First-principles data

HZO (HfZrO4) [Pc], La_Hf–Ti_Hf complex, polar orthorhombic phase, Hf and Zr in alternate (001) planes, charge 0, spin 1/2, about C1 symmetry, nucleus: Ti with 7 O at 1.86 to 2.40 Å, part of the defect, 2.16 Å from the atom with the most spin
functional: HSE06
remark: transition-metal guests' couplings missed their lab check; a lower, rearranged state exists; the orbital term is left out, and may be large
dipolar hyperfine constant T for ⁴⁷Ti (A∥ = a_iso + 2T): 0.24 MHz